| compound | symmetry | method | result |
|---|---|---|---|
| Cs3AgI4 | P-421c | DFT-HSE06 | theoretical bandgap energy 4.22 eV |
| LiCaZnO2F | P3m1 | DFT-HSE06 | total magnetic moment per atom 0.00 μB per atom |
| TaTe2Br6 | P-1 | r²SCAN+rVV10 | heat of formation -0.74 eV per atom |
| LiSr2Mg2N3 | R-3m | r²SCAN+rVV10 | heat of formation -0.65 eV per atom |
| SrCo2BeSi | I4mm | DFT-r2SCAN | density 4.94 g cm⁻³; decomposition energy (negative if stable) 248 meV/atom; atomization energy per atom 4.09 eV per atom; DOS at the Fermi level 0.14 per eV per atom |
| KVS2 | R-3m | DFT-r2SCAN | heat of formation -1.32 eV per atom |
| SrZnCl4 | I41/a | DFT-r2SCAN | heat of formation -2.12 eV per atom |
| RhRuF6 | R-3 | r²SCAN+rVV10 | heat of formation -1.86 eV per atom |